First-principles data

Crystal & Space group & Case & Method & Surface energy [J/m²] \\
\hline
BAlAsSb(11-20) slab & R3m & 5.8 Å slab & DFT-PBEsol & 0.78 \\